Simulation summary

r²SCAN gives an added Ta atom in Ti2N (P42/mnm) (having taken the site of one Ti, which it pushed off) a Ta site moment, m(Ta) of 0 μB, a relaxation volume of 13.7 Å³ and a nearest Ta–N separation of 2.08 Å.